We ran DFT (PBEsol) on the {100}-microfaceted close-packed step (A step) on the (111) surface of nickel disilicide (NiSi2) (cubic fluorite, unreconstructed, terrace termination: full Si-Ni-Si layer, step height: one layer, vicinal plane: (113), terrace width: 5.5 Å, edge: second lowest in PBEsol energy at midpoint μ, least coordinated edge atom: Si (CN 5), Si excess over bulk and terraces: 1 per period, reported atom: Si (CN 7 within 2.80 Å)) and found that its outward displacement from the bulk site (normal to the vicinal surface) is 0.03 Å and its mean change in its bond lengths from the bulk is -0.9 %. When the open ledge with line direction [11-2] on the (111)-oriented surface of cubic iridium (Ir) (space group Fm-3m, No. 225) (6-fold coordinated Ir atom (neighbors within 3.25 Å) on the stepped (132) surface with 5.4 Å wide terraces and unreconstructed single-layer steps) is calculated with DFT (PBEsol), the outward displacement from the bulk site (normal to the vicinal surface) is -0.19 Å, the mean change in its bond lengths from the bulk is -3.4 % and the centre of its occupied d states (relative to the Fermi level) is -2.78 eV. When the (210) surface plane of cubic ruthenium monoaluminide (RuAl) (space group Pm-3m, No. 221) (16.0 Å slab, relaxed (1×1) cell, cleaved between planes 0.67 Å apart, Ru- and Al-terminated faces, topmost Al atom of the Al-terminated face) is calculated with r2SCAN meta-GGA (remark: r2SCAN probably overstates the clean faces' magnetism), the outward displacement from the bulk site is -0.17 Å, the lateral displacement from the bulk site is 0.21 Å, the Bader charge is 1.49 e, the shortest Al-Ru distance is 2.459 Å and the atomic magnetic moment is 0.00 μB. We ran DFT (PBEsol) on the surface step with line direction [1-10] on the (110) plane of cubic molybdenum (Mo) (space group Im-3m, No. 229) (7-fold coordinated Mo atom (neighbors within 3.25 Å) on the stepped (7 7 -2) surface with 10.9 Å wide terraces and unreconstructed single-layer steps) and found that its outward displacement from the bulk site (normal to the vicinal surface) is -0.21 Å, its mean change in its bond lengths from the bulk is -4.1 % and its centre of its occupied d states (relative to the Fermi level) is -2.06 eV. When the step along [011] on the Al-terminated (100) surface of cubic nickel monoaluminide (NiAl) (space group Pm-3m, No. 221) (unreconstructed, one layer high, from the vicinal (6 -1 1) surface with terraces 12.2 Å wide, third lowest-energy edge termination in PBEsol at midway chemical potentials, whose least coordinated atom is Al with 4 neighbours, with 1 more Al atom per period than the crystal and its terraces would have, for the Al atom with 13 neighbours within 2.98 Å) is calculated with DFT (PBEsol), the outward displacement from the bulk site (normal to the vicinal surface) is -0.05 Å and the mean change in its bond lengths from the bulk is -0.4 %. We ran r2SCAN meta-GGA on the (01-12) surface plane of hexagonal elemental ruthenium (Ru) (space group P63/mmc, No. 194) (Ru atom 0.95 Å beneath the top atom of a relaxed 1×1 slab, 15.8 Å thick, cleaved across a 0.53 Å interlayer gap) and found that its outward displacement from the bulk site is -0.05 Å, its lateral displacement from the bulk site is 0.04 Å, its Bader charge is -0.02 e and its shortest Ru-Ru distance is 2.584 Å. When the (10-10) surface plane of hexagonal beryllium (Be) (space group P63/mmc, No. 194) (Be atom 0.49 Å beneath the top atom of a relaxed 1×1 slab, 15.7 Å thick, cleaved across a 1.31 Å interlayer gap) is calculated with r2SCAN meta-GGA, the outward displacement from the bulk site is 0.02 Å, the lateral displacement from the bulk site is 0.00 Å and the shortest Be-Be distance is 2.169 Å. When the step along [010] on the (100) surface of Al (space group Fm-3m) (unreconstructed, one layer high, from the vicinal (701) surface with terraces 14.1 Å wide, mean over the Al atoms with 8 neighbours within 3.41 Å) is calculated with DFT (PBEsol), the outward displacement from the bulk site (normal to the vicinal surface) is 0.00 Å and the mean change in its bond lengths from the bulk is 0.1 %. When the (111) surface of Si (space group Fd-3m) (28.3 Å slab, relaxed in the 1×1 cell, cut between atomic planes 2.36 Å apart, for the outermost Si atom) is calculated with r2SCAN meta-GGA, the outward displacement from the bulk site is -0.08 Å, the lateral displacement from the bulk site is 0.00 Å, the Bader charge is -0.09 e, the shortest Si-Si distance is 2.326 Å and the atomic magnetic moment is 0.26 μB. We ran DFT (PBEsol) on the A step (close-packed, with a square microfacet) on the (111) surface of CoSi2 (fluorite structure, unreconstructed, terrace ending in a whole Si-Co-Si layer, one layer high, from the vicinal (113) surface with terraces 5.4 Å wide, third lowest-energy edge termination in PBEsol at midway chemical potentials, whose least coordinated atom is Co with 4 neighbours, with 1 fewer Si atom per period than the crystal and its terraces would have, for the Co atom with 4 neighbours within 2.76 Å) and found that its outward displacement from the bulk site (normal to the vicinal surface) is -0.13 Å, its mean change in its bond lengths from the bulk is -2.9 % and its centre of its occupied d states (relative to the Fermi level) is -1.56 eV. We ran r2SCAN meta-GGA on the (001) surface plane of orthorhombic nickel monosilicide (NiSi) (space group Pnma, No. 62) (MnP-type structure, axes b < a < c, 16.7 Å slab, relaxed in the 1×1 cell, cut between atomic planes 0.93 Å apart, with Si outermost on both sides, for the Si atom 1.60 Å below the outermost atom) and found that its outward displacement from the bulk site is 0.06 Å, its lateral displacement from the bulk site is 0.02 Å, its Bader charge is 0.55 e and its shortest Si-Ni distance is 2.266 Å. When the (0001) surface plane of hexagonal tungsten monocarbide (WC) (space group P-6m2, No. 187) (WC-type, 17.0 Å thick slab, relaxed (1×1) surface cell, cleaved between atomic layers 1.42 Å apart, opposite faces C- and W-terminated, topmost C atom of the C-terminated face) is calculated with r2SCAN meta-GGA, the outward displacement from the bulk site is -0.27 Å, the lateral displacement from the bulk site is 0.00 Å, the Bader charge is -0.91 e and the shortest C-W distance is 1.999 Å. We ran r2SCAN meta-GGA on the (10-11) surface plane of hexagonal carborundum (SiC) (space group P63mc, No. 186) (4H polytype, 15.5 Å slab, relaxed in the 1×1 cell, cut between atomic planes 0.48 Å apart, with Si outermost on one side and C on the other, on the side cut with Si outermost, for the Si atom 1.05 Å below the outermost atom) (remark: may depend on the slab's thickness) and found that its outward displacement from the bulk site is 0.17 Å, its lateral displacement from the bulk site is 0.07 Å, its Bader charge is 2.78 e, its shortest Si-C distance is 1.822 Å and its atomic magnetic moment is 0.00 μB. When the surface step with line direction [1-10] on the (110) plane of tungsten silicide (WSi2) (C11b structure, unreconstructed, one layer high, from the vicinal (2 2 -1) surface with terraces 15.6 Å wide, third lowest-energy edge termination in PBEsol at midway chemical potentials, whose least coordinated atom is W with 5 neighbours, with 1 fewer Si atom per period than the crystal and its terraces would have, mean over the Si atoms with 8 neighbours within 3.13 Å) is calculated with DFT (PBEsol), the outward displacement from the bulk site (normal to the vicinal surface) is 0.03 Å and the mean change in its bond lengths from the bulk is 0.3 %. We ran DFT (PBEsol) on the close-packed A-type step (square microfacet) on the N-terminated (111) surface of cubic titanium(III) nitride (TiN) (space group Fm-3m, No. 225) (unreconstructed single-layer step, vicinal (112) surface, terrace width 6.9 Å, second most stable edge termination in PBEsol at mid-range chemical potentials, lowest-coordinated atom Ti (CN 3), deficit of 1.3 N atoms per period relative to bulk and terraces, for the Ti atom with CN 3 (cutoff 2.53 Å)) and found that its outward displacement from the bulk site (normal to the vicinal surface) is -0.23 Å, its mean change in its bond lengths from the bulk is -7.1 % and its centre of its occupied d states (relative to the Fermi level) is -2.96 eV. When the step along [1-11] on the (110) surface of Ta (space group Im-3m) (unreconstructed, one layer high, from the vicinal (3 2 -1) surface with terraces 6.7 Å wide, for the Ta atom with 8 neighbours within 3.41 Å) is calculated with DFT (PBEsol), the outward displacement from the bulk site (normal to the vicinal surface) is -0.22 Å, the mean change in its bond lengths from the bulk is -3.2 % and the centre of its occupied d states (relative to the Fermi level) is -1.54 eV.